Compound  Space group  Functional  Energy of formation [eV per atom]
Cu7K40PO16Se8  Fmm2  r2SCAN meta-GGA  -1.26